Simulation summary

Formula, Space group, Case, Theory, Density of states within about 0.2 eV of the Fermi level [states/eV per atom]
ZrTa4C5, C2/m, "(100) surface, 4.6 Å film", DFT-r2SCAN, 0.504